DFT results

The band of the bend of OH bonded to Si (mixed with the Si-O stretch of OH bonded to Si; one mode per cell) at the reacting site before the step O-Hf(OMe)3* + H2S → O-Hf(OMe)2(SH)* + MeOH (earlier: Hf(OMe)4 monomer binds at O-H and loses OMe as MeOH) on α-cristobalite SiO2(101) with 4.9 single silanols per nm² (1.6 nm² cell) was studied in GGA-PBEsol (remark: such values missed their lab check in r2SCAN+rVV10), where its wave number (harmonic) equals 883 cm^-1.